First-principles data

MACE-MPA-0 (machine-learned potential) predicts that Al₆Ni₄HfBa [P6/mmm, #191] has a cell volume per atom of 16.3 A^3/atom. DFT (PBEsol) gives TaNb₂TiC₄ [P2/m, #10] (biaxial ε_∥ = +2.4%, (100) plane) an electronic density of states near the Fermi level (within about 0.2 eV) of 0.356 states/eV per atom. PET-OMAD-S (machine-learned potential) gives B₃Al₂NP₄ [Cm, #8] a lowest optical phonon frequency at Γ (imaginary shown as negative) of 44.91 cm-1. DFT-LDA predicts that MgZnSSe [P4/mmm] (remark: doubtful) has an electronic density of states near the Fermi level (within about 0.2 eV) of 0.104 states/eV per atom. DFT (PBE) predicts that Ge₅Si [Imm2, #44] has a cell volume per atom of 23.3 A^3/atom. CHGNet 0.3.0 (machine-learned potential) gives MnCuBaYO₅ [P4mm, #99] a C44 of 28.62 GPa, a ν_VRH of 0.333, a polycrystalline longitudinal sound velocity of 5.131 km/s, a transverse sound velocity v_t of the polycrystalline aggregate of 2.569 km/s and a Debye temperature from elastic constants of 362.0 K. RPBE gives WTiHf₂Si₄ [Pmmm, #47] (12 GPa) a computed energy band gap of 0.00 eV. DFT (PBE) predicts that ZrAl₆SrO₁₂ [C2, #5] (biaxial ε_∥ = -2%, (100) plane) has a length of lattice vector a of 10.61 Å, a b of 8.627 Å, a lattice parameter c of 5.877 Å, a D_calc of 3.632 g/cm3, a mean NN distance of 1.807 Å and a minimum first-shell coordination distance d_min of Sr of 2.392 Å. DFT (PBE) predicts that HfZrW3Ti3Si8 [Pmm2] (-1.2% biaxial strain in the (001) plane) has a largest Zr–ligand distance in the first coordination shell of 3.126 Å and an out-of-plane strain ε_⊥ for the (001) orientation of 1.520 %. DFT (PBEsol) predicts that Al₂GaP₃ [Imm2, #44] has a computed direct band gap of 1.780 eV. DFT (PBEsol) predicts that GaB₃As₄ [P3m1, #156] has a computed energy band gap of 0.00 eV. PET-OMat-S (machine-learned potential) gives In2Ga4N3As3 [P3m1] a heat of formation of -0.06 eV per atom. DFT-LDA gives CoNiO2 [P2/m] (-1.2% biaxial strain in the (001) plane) a largest Co–ligand distance in the first coordination shell of 2.071 Å and an out-of-plane strain ε_⊥ for the (001) orientation of 1.101 %. PET-OMat-S (machine-learned potential) gives CoMnB₂ [Pmn2₁, #31] (uniaxial [100] strain of +1%) a strain energy of 0.823 meV/atom and a uniaxial normal stress (compression negative) of 3.302 GPa. DFT-LDA gives ordered HgS₀.₅Se₀.₅ [Cm, #8] a heat of formation of -0.23 eV per atom. SevenNet-0 (machine-learned potential) gives cadmium germanium diarsenide [Amm2, #38] (+2% biaxial strain in (001), no Poisson relaxation) a strain energy of 5.417 meV/atom and a ⟨σ_∥⟩ (tension positive) of 1.539 GPa.